r2SCAN meta-GGA run on TaWReC2N (Pmm2), spin polarization neglected finished: ρ_calc = 15.72 g/cm^3, cohesive energy = 7.69 eV atom⁻¹, density of states at the Fermi level = 0.272 per eV per atom
r2SCAN+rVV10 run on TiIn31P32 (P-43m) finished: ρ_calc = 4.70 g/cm^3, decomposition energy (negative if stable) = 29 meV atom⁻¹, cohesive energy = 3.49 eV atom⁻¹
r2SCAN meta-GGA run on Ta3RhGe2C (F-43m) finished: ρ_calc = 13.07 g/cm^3, decomposition energy (negative if stable) = 229 meV atom⁻¹, cohesive energy = 6.72 eV atom⁻¹, density of states at the Fermi level = 0.62 per eV per atom
r2SCAN+rVV10 run on ThNi3 (Cmcm) finished: ρ_calc = 10.90 g/cm^3, decomposition energy (negative if stable) = 138 meV atom⁻¹, cohesive energy = 5.51 eV atom⁻¹, density of states at the Fermi level = 0.55 per eV per atom